First-principles data

When the etch step (*O)SiF3 + HF(g) + NH3(g) → *OH + NH3(g) + SiF4(g) (HF breaking the last Si-O back bond, with NH3 as the proton's relay; once the site has reacted with 1 HF) on amorphous SiO2 surface with an OH density of 4.1 nm⁻² (at a site where one Si atom starts bonded to F at 1.56, F at 1.57, F at 1.57, O at 1.59 Å, 1.45 nm² cell) is calculated with rev-vdW-DF2//r2SCAN+rVV10 (remark: not checked against measurements; a proton is already shared or passed in the adsorbed state; one patch of a glass that a learned potential made; one site of one small amorphous model; the surface is metastable, as it has a lower form), the co-adsorption energy of both molecules before reaction (negative if bound) is -1.64 eV.

When the etch step (*N)SiF3 + HF(g) + HF(g) → *NH + HF(g) + SiF4(g) (HF breaking the last Si-N back bond, with a second HF as the proton's relay; once the site has reacted with 2 HF) on amorphous Si3N4 with NH2 and NH surface densities of 4.3 and 4.3 nm⁻² (at the Si that starts bonded to F at 1.57, F at 1.58, F at 1.59 and N at 1.68 Å, whose 1.68 Å bond breaks, 1.16 nm² cell) is calculated with r2SCAN+rVV10 (remark: not checked against measurements; a proton is already shared or passed in the adsorbed state; one patch of a glass that a learned potential made; one site of one small amorphous model; the reference surface relaxed to a lower form; the surface is metastable, as it has a lower form), the co-adsorption energy of the two reactant molecules (negative if bound) is -1.78 eV.